compound, system, theory, remark, "F binding energy relative to interstitial F 5.0 Å into a-InGaZnO4, positive if bound, E_F at the VBM of a-InGaZnO4 [eV]", "E_b (positive if bound) vs. interstitial F 5.0 Å into amorphous InGaZnO4, E_F at mid-gap of amorphous InGaZnO4 [eV]"
C_O + F near the interface of amorphous HfO2 on amorphous InGaZnO4, at a depth of 0.9 Å in amorphous InGaZnO4 from interface 1, HSE06, one site in one model; includes a wider rearrangement of the stack; its depth differs with its charge; an unsure charge correction; not checked against measurements, 2.64, 2.64